Calculated properties

At the r2SCAN level, HfTiGe2Sb2 (P4mm) shows a first-neighbor distance r(Ge–Ge) of 2.65 Å, a Ti–Ge nearest-neighbor distance of 2.76 Å, a Hf–Ge nearest-neighbor distance of 2.85 Å, a Ti–Sb nearest-neighbor distance of 2.87 Å and a Hf–Sb nearest-neighbor distance of 2.93 Å.